ScAlN₂ in P4/mmm, (100) biaxial strain, ε = +1.6% by PBE+D2 -> volume 10.4 Å³/atom
KCuH₃ in Pm3̄m by PBEsol -> bulk modulus 63 GPa
Sn3Si5 in Pm by HSE06 -> calculated smallest direct gap 0.645 eV
Li₂SbOF₅ in P3₁, (0001) biaxial strain, ε = +0.8% by PBE -> strain normal to the (0001) plane -0.287 %
Li₈SnO₆ in P6₃cm by LDA -> hole mass (harmonic mean over directions) 1.921 m_e, shear modulus (Hill average) 46.09 GPa, Young's modulus (Hill average) 116.4 GPa, elastic constant C11 138.1 GPa, elastic constant C12 64.00 GPa
Ge₇Si₅ in P3m1, (101̄0) biaxial strain, ε = +1.5% by r²SCAN -> energy relative to the unstrained cell 5.591 meV/atom, mean in-plane stress, positive in tension 2.913 GPa
Eu3FeO in Pm-3m by PBE -> density 7.271 g/cm³, mean distance to the nearest neighbour 2.674 Å, lattice constant a 4.940 Å, mean distance from the Fe site to its 12 nearest neighbours 3.493 Å
NiTa₂ in Fm3̄m, under uniaxial strain of -0.8% in the [001] direction by WC -> density of states within about 0.2 eV of the Fermi level 1.210 states/eV per atom
Ge₃Si₂ in R3̄m, (0001) biaxial strain, ε = +2.4% by HSEsol -> calculated band gap 0.68 eV [experimental value: Si0.4Ge0.6 (alloy, amorphous): optical gap 1.53 eV (film, hydrogenated (about 10 at.% H), E04 gap (absorption 10^4 cm-1), photothermal deflection spectroscopy)]
WN₂ in P6₃/mmc, under uniaxial strain of +2.4% in the [0001] direction by MS2 -> calculated band gap 1.06 eV
Si₂Mo₂CN in Cmmm by PBE -> density of states within about 0.2 eV of the Fermi level 0.550 states/eV per atom
NbMoCu3Al3 in Pm by SCAN -> density of states within about 0.4 eV of the Fermi level 0.510 states/eV per atom
Co5Pd3 in P-6m2 by PW91 (remark: doubtful: it includes the strain energy of another functional's geometry) -> formation energy 0.08 eV/atom
BePbF₄ in Pnma, under an applied pressure of 2 GPa by LDA -> electron effective mass 0.75 m_e
HfZr₃O₈ in Amm2, (001) biaxial strain, ε = -1.5% by PBE -> electron effective mass 0.90 m_e
beta-Li₃N, (101̄0) biaxial strain, ε = +2.25% by PBE -> mean electronic relative permittivity 5.411, long-wavelength refractive index (mean over directions) 2.326 [experimental value: unstrained Li3N (P6/mmm): refractive index 2.12 (at 589 nm)]